{"formula": "tetragonal MgHgSiGeP₄", "sg": "I4̄", "xc": "PBEsol", "directionally averaged hole effective mass (harmonic mean) [m_e]": 0.259, "Hill shear modulus [GPa]": 35.45, "aggregate Young's modulus Y (VRH) [GPa]": 92.05, "c11 [GPa]": 111.4, "c12 [GPa]": 58.98, "c13 [GPa]": 61.46}
{"formula": "hexagonal BeCd₂STe₂", "sg": "P6₃mc", "xc": "PBEsol", "remark": "doubtful: the gap is so narrow that the bands may be inverted", "directionally averaged hole effective mass (harmonic mean) [m_e]": 0.280}
{"formula": "Li2TaNbO6", "sg": "Amm2", "xc": "r2SCAN", "directionally averaged hole effective mass (harmonic mean) [m_e]": 3.183}
{"formula": "YInN2", "sg": "I-42d", "xc": "PBEsol", "remark": "doubtful", "directionally averaged hole effective mass (harmonic mean) [m_e]": 2.213}
{"formula": "monoclinic rubidium potassium thallium chloride (RbKTl₂Cl₄)", "sg": "P2/m", "xc": "r2SCAN", "remark": "doubtful", "directionally averaged hole effective mass (harmonic mean) [m_e]": 1.862}
{"formula": "tetragonal PbSi₄C₅", "sg": "I4̄m2", "xc": "optB88-vdW", "remark": "doubtful", "directionally averaged hole effective mass (harmonic mean) [m_e]": 0.803}
{"formula": "orthorhombic sodium silver iodide (Na₂AgI₃)", "sg": "Immm", "xc": "LDA", "remark": "doubtful", "directionally averaged hole effective mass (harmonic mean) [m_e]": 1.267}
{"formula": "orthorhombic rubidium potassium gold antimonide (RbKAuSb)", "sg": "Ama2", "xc": "r2SCAN", "remark": "doubtful", "directionally averaged hole effective mass (harmonic mean) [m_e]": 1.252}